Calculated properties

According to MACE-MPA-0 (machine-learned potential), Co₆HfGe₃Si₃ (P6̄m2) has a V/N of 12.6 Å³/atom.

According to PET-OMat-S (machine-learned potential), iron palladium (Pm3̄m) (at 4.5 GPa) (remark: not the ground state) has a V/N of 13.1 Å³/atom.

At the DFT-PBEsol level, Hg₅S₃Se₂ (R3m) shows a V/N of 26.8 Å³/atom.

At the SevenNet-l3i5 (machine-learned potential) level, InGa3N2As2 (Pm) (at 8 GPa) shows a V/N of 16.8 Å³/atom.